First-principles data

Crystal  Symmetry  Theory  Volume [A^3/atom]
LuRu2Sn  Fm-3m  PET-OMAD-S (machine-learned potential)  16.8